Compound; Symmetry; Case; Theory; Remark; Result
gaseous Sb(N(CH3)2)2(CH3); -; -; ωB97X-D3(BJ); -; dipole moment μ 0.61 D
cubic CoSi₂; Fm3̄m; boron in an interstitial position, most stable site, B takes a site of Co and pushes that atom out, B next to 8 Si, host Co displaced off the lattice sites, B taken from α-rhombohedral B; PBEsol on rescaled r2SCAN geometries; "not checked against measurements; the lowest interstitial has a host atom off its site, which may take a high barrier to reach; in the undisturbed crystal it would dissolve less, bind to vacancies much more strongly and perhaps move faster"; heat of solution without zero-point correction 0.70 eV
non-crystalline InGaZnO₄; -; reaction In-O + H2S → In-SH + H-O of one molecule with one In-O bond, at one 2.19 Å bond picked as typical, with the attacked In bonded to 6 O, and the leaving O to 4 In at angles of 108°, 112° and 139° to the bond; r2SCAN on r2SCAN+rVV10 geometries; "the same calculation in r2SCAN+rVV10 missed its lab check on reaction energies; a learned potential made the glass; other bonds change too; the search is unsure in glasses with a metal; the attacked bond doesn't fully break"; energy of the product minus that of the free molecule plus the empty glass 2.57 eV
tetragonal MoSi₂; I4/mmm; cleavage through a sheet of Se on Si sites in the (001) plane, C11b structure, 2.44 Se per nm² or 1 per 4 primitive cells of the plane, neutral cell, cut between atomic planes 1.33 Å apart, with Si outermost on both sides; PBEsol on rescaled r2SCAN geometries; not checked against measurements; "change in unrelaxed cleavage energy per Se atom with respect to the pristine crystal -2.54 eV; critical stress σc for rigid cleavage, estimated at the r²SCAN peak-stress opening 30.7 GPa; estimated change in peak cohesive stress (σ_max − σ_max,pure)/σ_max,pure at the r2SCAN peak-traction opening -14.3 %"
clean monoclinic HfO₂(1̄11) surface; -; C atom (bonded to 2 O and C, and to O of the surface) of intact adsorbed CF3COOH, coverage 0.76 per nm²; r2SCAN+rVV10; "at best metastable, as a reacted form is lower; a bond of the surface opens"; "distance from C to its nearest bonded O neighbour 1.31 angstrom; d_max(C–O) 1.47 angstrom; length of the C–C bond 1.54 angstrom; carbon–oxygen bond distance to the surface 1.40 angstrom; height above the topmost non-hydrogen atom of the adsorbate-free surface 0.9 angstrom"
initially bare Si(100), with buckled dimers (p(2×2)), then modified (added Br: 13.5 per nm²); -; recoil ejection of Si2Br5 from the surface, kick along the outward normal to the group Si2Br5 as a whole, which has 1 Si-Si bond to the surface and whose Si lies 3.48 Å below the highest atom, 1.18 nm² cell at 0 K; r2SCAN+rVV10 on r2SCAN geometries; the same calculation in r2SCAN missed its lab check on differences between elements' cohesive energies; energy cost of removing a neutral Si₂Br₅ group with both fragment and surface held rigid 3.01 eV
3C-SiC(001)-2×1 with the rest of the surface covered by H; -; "reaction SiH3* + H* → SiH2* + H2(g) (elimination from an adsorbed fragment; the group's H leaves with the other site's H) at the two atoms of one dimer (Si-SiH3 and Si-H), 1.52 nm² cell"; HSE06-D3(BJ)//r2SCAN+rVV10; "not checked against measurements; the path's product lies well above the lowest"; "energy change of reaction, final state = separated products 2.94 eV; reaction energy with products still adsorbed 2.82 eV; energy of desorption of the gaseous product 0.11 eV"
O interstitial in 3:1:1 (In:Ga:Zn) amorphous In-Ga-Zn oxide; -; -; HSE06 (relaxed in HSE06); "a learned potential made the glass; not checked against measurements, and a related check on crystals missed"; "standard deviation among sites of the thermodynamic charge transition level (0/-2) 0.21 eV; standard deviation among sites of the thermodynamic charge transition level (0/-1) 0.31 eV; intersite standard deviation of the height of the (0/-2) level above the top of the valence band 0.17 eV; intersite standard deviation of the height of the (0/-1) level above the top of the valence band 0.31 eV"
unsupported 6-cation-layer (001) slab cleaved from ferroelectric o-Hf₀.₅Zr₀.₅O₂ (Pca21); -; polar axis c, Hf and Zr in alternate planes, with 1 × (O²⁻ added on the positive face and O²⁻ taken off on the negative face) per 26 Å² cell, faces named by its polarization as cut; r2SCAN+rVV10; "not checked against measurements; the film left that phase as it relaxed, and what it became depends on the search; rough, as the bare film leaves this phase"; surface charge-pair formation energy E_f with respect to the clean film (per pair, negative when favoured) 0.000 eV
Ni3Al; Pm-3m; randomly placed interstitial O atoms, 12.0 per 100 lattice sites, begun with parallel moments, atoms at rest, averaged over directions; r2SCAN + Kubo-Greenwood on PBEsol geometries; "not checked against measurements; any ferromagnetism of this host is weak, and may not be real; this functional tends to overestimate metals' moments"; "residual electrical resistivity of the up-spin subband alone (initial moments taken as spin up) 340 μΩ-cm; spin-down residual resistivity (spin antiparallel to the initial moments) 270 μΩ-cm"
HfF4(-111); -; ligand transfer F* + Si(CH3)4 → CH3* + SiF(CH3)3, which hands CH3 to a top Hf atom (originally bonded to 6 F), 1.78 nm² cell; ωB97M-V//r2SCAN+rVV10; r2SCAN+rVV10 missed its lab check on barriers; "intrinsic barrier from the adsorbed state 1.33 eV; transition-state energy relative to the separated reactants 0.87 eV; barrier for the reverse step, starting from the adsorbed products 0.87 eV; maximum energy climb along the path through desorption, from any state to a later one 1.33 eV"
cubic C; Fd3̄m; substitutional tin atom next to a carbon vacancy, charge -1, spin 1/2, about C2h symmetry, nucleus: C with 4 C at 1.52 to 1.55 Å, 2.4 Å from the atom with the most spin, mean of 4 alike; hybrid DFT (HSE06); -; "isotropic ¹³C hyperfine coupling constant 9.01 MHz; dipolar part of the ¹³C hyperfine interaction, (A∥ − A_iso)/2 1.78 MHz; spin-up minus spin-down electron count in the atom's Voronoi cell 0.012 electrons; local s-channel spin population (PAW-sphere projection) 0.001 electrons; p-orbital spin population in the atom's PAW sphere 0.009 electrons"